crystal & system & functional & remark & Cl-H bond length within the adsorbate [Å] \\
\hline
HCl adsorbed on Si-terminated tetragonal WSi2(112) precovered with 8.0 Cl per nm² & 1.24 nm² cell & rev-vdW-DF2 & the surface itself rearranges; the layer rearranges into a lower form than its reference; the layer has a lower arrangement that the search missed; may include a further rebuilding of the surface & 1.30 \\